r²SCAN+rVV10 gives cobalt (0001) surface, bare before adsorption, with 14.3 × 10¹⁴ H atoms/cm² adsorbed (cell area 0.63 nm²) (remark: from a provisional projection) a pre-modification mean ICOHP of the Co-Co back bonds that survive, at surface Co that becomes bonded to 2 added H of -1.26 eV and a final-state average ICOHP of the unbroken back bonds to Co of surface Co atoms having 2 added H neighbours of -1.11 eV.